Simulation summary

formula & space group & system & theory & remark & result \\
\hline
Al,Si-codoped polar orthorhombic (Pca2_1) Hf$_{0.5}$Zr$_{0.5}$O$_2$ with Al on 12.5% and Si on 6.25% of the cation sites and compensating vacancies on 3.12% of the O sites & - & fully relaxed, one Hf$_{13}$Zr$_{13}$Al$_4$Si$_2$O$_{62}$ special quasirandom structure (SQS), single-domain, x_1 along the long axis and x_3 along P, with P referenced to fluorite & DFT (PBEsol) & not checked against measurements & C44 50 GPa; C55 18 GPa; C66 83 GPa \\
aqueous cleavage of the Si-O bond of SiH-O at a corner of the cage Si4O6, whose other corners bear H (a cluster model of hydrogen silsesquioxane) by H3PO4 & - & microsolvated by 3 extra waters, 1 mol/L etchant, associative route & ωB97M-V/SMD//B3LYP-D4 & this method missed its lab check & reactant complex (RC) electronic energy relative to infinitely separated reactants -34.3 kJ/mol; electronic energy of transition state 1 (silicon–oxygen bond formation) referenced to the infinitely separated reactants -30.9 kJ/mol; electronic energy change on forming the intermediate adduct from the isolated reactants -28.2 kJ/mol; ΔE$_{el}$(TS2, Si–O cleavage + 2 H transfers) vs. separated reactants -14.5 kJ/mol; electronic energy of the post-reaction complex with respect to the separated reactants -110.3 kJ/mol \\
cubic Y$_2$O$_3$ & - & substitutional Ce on the Y site, 8a site, CN = 6 (O), d$_{avg}$ = 2.28 Å & DD-RSH-CAM & not checked against measurements & emission linewidth at 300 K for hole capture by the 0 charge state 0.78 eV \\
the gas-phase dissociative ionization e⁻ + HiPr-fmd → iPr-fmd + H⁺ + 2 e⁻ & - & parent molecule: N,N'-diisopropylformamidine & r2SCAN-D4//ωB97X-D3(BJ) & - & minimum energy thermochemically required for the reaction at 0 K 17.47 eV \\
monoclinic HfO$_2$ & - & substitutional Ag on the Hf site, M$_{tot}$ = 1 μ_B at q = 0, M$_{tot}$ = 0 μ_B at q = -1 & DD-r2SCAN & one charge is never the lowest (negative U) & (0/1-) level relative to the valence band maximum 1.59 eV; (0/1-) level's depth below the conduction band minimum 4.99 eV \\
*BCl$_3$ → *BCl$_2$ + *Cl over Rh(211) & - & - & rev-vdW-DF2 & not checked against measurements & ΔE$_r$ (each adsorbed species calculated separately) -0.94 eV \\
interstitial H in amorphous In-Ga-Zn oxide (In:Ga:Zn = 3:1:1) & - & mean over sites & hybrid DFT (HSE06) & a learned potential made the glass; not checked against measurements & lowest single-step proton hopping barrier between O atoms, charge state +1 0.62 eV \\
TaF$_2$Cl$_2$⁻ + Cl dissociation channel of electron attachment to an isolated TaF$_2$Cl$_3$ molecule & - & - & r2SCAN-D4//ωB97X-D3(BJ) & not checked against measurements & minimum energy thermochemically required for the reaction at 0 K 2.35 eV \\
hexagonal La$_2$O$_3$ & - & vacancy–H defect pair (V$_{\mathrm{O}}$–H$_{\mathrm{i}}$), charge -2, spin 3/2, on the O site with 4 La at a mean 2.39 Å, about C3v symmetry, nucleus: La with 6 O at 2.41 to 2.78 Å, with the most spin & DD-PBE0 on HSE06 geometries & hardly checked against measurements for such a metal; the ground state is unsure; the orbital term is left out, and may be large; the isotropic part lacks core polarization & isotropic hyperfine constant a$_{iso}$ of ¹³⁹La 169 MHz; ¹³⁹La dipolar hyperfine term A$_{dip}$ (A∥ = A$_{iso}$ + 2A_dip) 4.51 MHz \\
Cl on O's site in amorphous In-Ga-Zn oxide (In:Ga:Zn = 2:1:1) & - & at an O site originally bonded to Ga at 1.83 Å, Ga at 1.84 Å, Zn at 2.03 Å & DD-PBE0 & a learned potential made the glass; not checked against measurements; one site in one model & O vacancy filling energy relative to ½Cl$_2$ (q = 0 empty, q = +1 filled, E$_F$ at the CBM, negative if exothermic) -1.17 eV; O vacancy filling energy relative to ½Cl$_2$ (q = +2 empty, q = +1 filled, E$_F$ at the CBM, negative if exothermic) -1.11 eV \\
attack by the O atom of aqueous NH$_2$OH on ZrO$_2$ (modeled by the Zr(OH)$_3$-OZr(OH)$_3$ cluster) with rupture of the Zr–O bond & - & 3 extra explicit H2O, [etchant] = 1 M, direct route, no adduct & ωB97M-V/C-PCM//B3LYP-D4 & this method missed its lab check; the change with temperature is unreliable; the metal has fewer neighbors than in many solids, so may react far more easily than its film; the metal may hold too few waters; ωB97M-V's barriers on metals are below measured ones; forms with a further bridge, which can be much lower, were left out & log10 of the reaction rate per bond in 1/s from the Eyring equation at 80 °C with 1 M etchant 2.7 \\
Cl/Ge(001)-(2×1) & - & reaction H2(g) + Cl* → H* + HCl(g) (exchange with a surface group; the two bonds swap partners) at a surface Ge atom, in-plane supercell area 2.56 nm² & transition-state theory on rev-vdW-DF2//r2SCAN+rVV10 & not checked against measurements & base-10 logarithm of the per-site rate (s⁻¹, per free site) of barrier crossing from the gas at 1 Torr and 300 °C -10.1; base-10 logarithm of the per-site rate (s⁻¹, per free site) of barrier crossing from the gas at 1 Torr and 400 °C -8.0; base-10 logarithm of the per-site rate (s⁻¹, per free site) of barrier crossing from the gas at 1 Torr and 500 °C -6.4 \\
initially clean wurtzite ZnO(10$\bar{1}$0) surface after adsorption of 3.0 HCl molecules per nm² & - & removal of one surface atom as H2O(g), 1.34 nm² slab cell & r2SCAN+rVV10 & not checked against measurements; an upper bound & energy of removal at the most favourable site found, using surface ligands where any are needed 2.17 eV \\
alpha-Ca & - & structure optimized with r2SCAN & r2SCAN + Boltzmann transport with a constant mean free path & this method missed its lab check; the bands' parts of the mean Hall coefficient nearly cancel, so unequal scattering could change even its sign & apparent carrier conc. n$_{Hall}$ at 295 K (from magnitude of avg. R$_H$) 21.3 ×10²² cm⁻³; Hall mobility per nm of mean free path at 295 K 0.230 cm²/(V s) \\
α-quartz SiO$_2$ & P3$_2$21 & Ga–N defect pair (Ga$_{\mathrm{Si}}$–N$_{\mathrm{O}}$), charge 0, spin 1, about C1 symmetry, nucleus: N with 1 Si at 1.77 Å and 1 Ga at 2.00 Å, part of the defect and with the most spin & r2SCAN on HSE06 geometries & - & e²Qq/h (¹⁴N) -4.85 MHz; N↑ − N↓ in the atom's Voronoi cell 1.783 electrons \\
amorphous mixed oxide of indium, gallium and zinc in the atomic proportions 2:1:3 & - & In atom (bonded to 5 O; to 6 O without the defect; 2.45 Å from the defect) at an O vacancy holding two H (charge +2; as one H on metal and a hydroxyl; the missing O was bonded to 1 In and 2 Zn; nearest metals Zn at 1.9 Å, In at 2.2 Å, Zn at 2.4 Å, In at 3.1 Å and Zn at 3.6 Å) & DFT (r2SCAN) & such values missed their lab check, which had only other elements; a learned potential made the glass; the sign means little, as η is near 1 & C_Q (e²qQ/h) of ¹¹⁵In -90 MHz; electric-field-gradient (EFG) asymmetry η 0.99 \\
Si(100)-(2×1):H (one H on each dimer atom) with 1.7 H per nm² replaced by F & - & removal of one surface atom as SiF2(g), 1.18 nm² slab cell & RPBE//r2SCAN+rVV10 & not checked against measurements; an upper bound & energy of removal at the most favourable site found, using surface ligands where any are needed 4.50 eV \\
acac ligand loss from Al(C$_2$H$_5$)$_2$(acac)* to give Al(C$_2$H$_5$)$_2$* and acac* on IrAl(110) with Al/Ir termination & - & acac: acetylacetonate & harmonic transition-state theory on RPBE//rev-vdW-DF2 & a bond is so stretched that an adsorbate may be little more than its pieces; the barrier may be far too high, as the path may not begin at the reactant's lowest pose; the reactant is unbound in this method, so this means little & log₁₀ of the forward rate constant k$_f$ (s⁻¹) at 200 °C 10.8; log₁₀ of the forward rate constant k$_f$ (s⁻¹) at 300 °C 11.5; log₁₀ of the forward rate constant k$_f$ (s⁻¹) at 400 °C 12.0 \\
Cd on Ga's site in free-standing monolayer GaSe & - & - & hybrid DFT (HSE06) & such values missed their lab check & (1+/0) level relative to the valence band maximum 0.47 eV; (1+/0) level's depth below the conduction band minimum 2.37 eV; (+1/0) transition level referenced to vacuum -5.84 eV; (0/1-) level relative to the valence band maximum 1.03 eV; (0/1-) level's depth below the conduction band minimum 1.82 eV; (0/-1) transition level referenced to vacuum -5.28 eV \\
a-InGaZnO$_4$ at a low density of 5.24 g/cm³ & - & O atom (bonded to 2 In and 1 Zn; to 3 In and 1 Zn without the defect; 2.35 Å from the defect) at an O vacancy (charge +2; the missing O was bonded to 2 In and 2 Zn; nearest metals In at 2.0 Å, Zn at 2.2 Å, Zn at 2.3 Å, Ga at 3.4 Å and Ga at 3.8 Å) & LAK on r2SCAN geometries & such values missed their lab check; a learned potential made the glass; includes a lasting rearrangement of the glass & NQCC C_Q for ¹⁷O 3.38 MHz \\
the reaction CH3C(O)CHC(CH2)O* → CH2C(O)CHC(CH2)O* + H* on Ni/Si-terminated NiSi(010) (axes b < a < c) & - & - & rev-vdW-DF2 & this method missed its lab check & energy barrier for the surface reaction from the adsorbed initial state 0.89 eV \\
a Si dangling bond (backed by three Si) near the interface of Al2O3 on Si(001) & - & 0.6 Å into the Si from interface 2, the lower (001) face of Si against Al2O3 & hybrid DFT (HSE06) & one site in one model & net spin magnetic moment in charge state 0 1 μ_B; d$_{min}$ of the Si atom (bond to Si, q = 0) 2.33 Å; intrinsic atomic orbital charge, Si atom, q = 0 -0.06 e; Hirshfeld spin on the main spin-bearing atom, Si, q = 0 0.58 μ_B \\
elementary step Mo(NH)(CO)₃* → Mo(CO)₃* + NH* on the Mo/N termination of β-Mo₂N(001) & - & - & harmonic transition-state theory on RPBE//rev-vdW-DF2 & - & log₁₀ of the forward rate constant k$_f$ (s⁻¹) at 200 °C 6.9; log₁₀ of the forward rate constant k$_f$ (s⁻¹) at 300 °C 8.0; log₁₀ of the forward rate constant k$_f$ (s⁻¹) at 400 °C 8.8; log10 of the reverse rate coefficient in s⁻¹ per surface site at 300 °C, for unit coverages of the reacting species 12.0 \\
substitutional chlorine impurity (Cl_O) in an amorphous oxide of Ga and Zn in the atomic ratio 2:1 & - & on a threefold-coordinated O site with Ga (1.82, 1.84 Å) and Zn (1.95 Å) neighbors in the pristine host & DD-PBE0 & a learned potential made the glass; not checked against measurements; one site in one model; includes a lasting rearrangement of the glass & O vacancy filling energy relative to ½Cl$_2$ (q = 0 empty, q = +1 filled, E$_F$ at the CBM, negative if exothermic) -0.37 eV; O vacancy filling energy relative to ½Cl$_2$ (q = +2 empty, q = +1 filled, E$_F$ at the CBM, negative if exothermic) -2.55 eV \\
bare NiAl(110) & - & C atom (in C6H18N3Si; bonded to 3 H and N; one of 6 alike) of reacted SiH(NMe2)3 (split into C6H18N3Si (on Al and Ni) and H (on Ni)), coverage 1.08 per nm² & r2SCAN ΔSCF on r2SCAN+rVV10 geometries & not checked against measurements; other products may be lower; the hole is probably overscreened in this small cell & C 1s core-level shift relative to C bonded to 3 H and N in gas-phase SiH(NMe2)3, with the work function of the adsorbate-free surface added -0.42 eV; final-state (screening) part of the C 1s shift (relative to C bonded to 3 H and N in gaseous SiH(NMe2)3, after adding the adsorbate-free surface's work function) -2.09 eV \\
CO(ads) on O-precovered Ru(0001) with an O areal density of 13.8 × 10^14 cm⁻² & - & slab cell with a surface area of 1.02 nm² & rev-vdW-DF2 & - & nearest surface Ru distance from adsorbate C 2.12 Å; r(C–O) within the adsorbate 1.18 Å \\
polar orthorhombic (Pca21) ZrO2 with Ge on 6.25% of the cation sites & - & (111) film at -1% biaxial strain, one quasi-random Zr30Ge2O64 cell, uniform polarization reversal with the polar and spacer layers swapping roles & DFT (PBEsol) & the same calculation in r2SCAN+rVV10 missed its lab check; real films switch at far lower fields & intrinsic coercive field for forward switching, from the steepest slope of the energy path 5.5 MV/cm; homogeneous-switching coercive field from the path's steepest slope, backward 5.5 MV/cm \\
tetragonal (P42/nmc) ZrO2 with Sr on 3.12% of the cation sites and compensating vacancies on 1.56% of the O sites & - & clamped to the polar phase's (111) plane at -1% biaxial strain, in its own lowest orientation, one quasi-random Zr31SrO63 cell & r2SCAN+rVV10 & - & V/N$_{cation}$ 33.71 Å3; (σ$_{xx}$ + σ$_{yy}$)/2 with z along the plane normal, tensile positive -1.0 GPa \\
wurtzite AlN with 8.33% Mg and 8.33% Sn on the cation sublattice & - & cell and ions relaxed to zero stress, single Al$_{40}$Mg$_4$Sn$_4$N$_{48}$ SQS cell & DFT-LDA & the same calculation in r2SCAN+rVV10 missed its lab check & thickness-mode electromechanical coupling coefficient kt² 9.4 % \\
amorphous Al$_2$O$_3$ surface bearing 7.2 OH groups per nm² & - & reaction [C4H4N]* + MoCl5 → Cl* + [C4H4N]MoCl4 at a full inhibitor layer of pyrrole (bound by pyrrole + OH* → C4H4N* + H2O; 2.7 per nm²), less one molecule per cell,, in-plane cell area 1.11 nm² & r2SCAN+rVV10 & not checked against measurements; in the adsorbed product the ligand only bridges to the surface; one patch of a glass that a learned potential made; the slab has a lower form & reaction energy to the adsorbed products, relative to the separated reactants -1.18 eV \\
dissociative electron ionisation of an isolated VS molecule (products: V, S⁺, 2 e⁻) & - & - & r2SCAN-D4//ωB97X-D3(BJ) & not checked against measurements; a ground state's spin is unsure & minimum energy thermochemically required for the reaction at 0 K 15.52 eV \\
bare Si(100), with buckled dimers (p(2×2)) versus amorphous Si2N2O with 1.7 NH2, 3.4 OH and 3.4 NH per nm² & - & initial uptake of PH3 with no inhibitor, precursor partial pressure 10 Pa & transition-state theory on rev-vdW-DF2//r2SCAN+rVV10 (no better than guessing on published processes) & this method missed its lab check on sticking probabilities; first steps on ideal surfaces, not a film's selectivity; one patch of a glass that a learned potential made; the limits are for a further step that takes 1 s or no time; the slab has a lower form; this approach missed its lab check on selectivity; uptake on bare Si may be too low & lower limit of log₁₀[r$_{uptake}$(bare Si)/r$_{uptake}$(Si$_2$N$_2$O)] at 400 °C 12.6; lower limit of log₁₀[r$_{uptake}$(bare Si)/r$_{uptake}$(Si$_2$N$_2$O)] at 500 °C 9.4; lower limit of log₁₀[r$_{uptake}$(bare Si)/r$_{uptake}$(Si$_2$N$_2$O)] at 600 °C 6.8; upper bound on log₁₀[r$_{uptake}$(bare Si)/r$_{uptake}$(Si$_2$N$_2$O)] at T = 400 °C 18.6; upper bound on log₁₀[r$_{uptake}$(bare Si)/r$_{uptake}$(Si$_2$N$_2$O)] at T = 500 °C 16.9; upper bound on log₁₀[r$_{uptake}$(bare Si)/r$_{uptake}$(Si$_2$N$_2$O)] at T = 600 °C 15.4 \\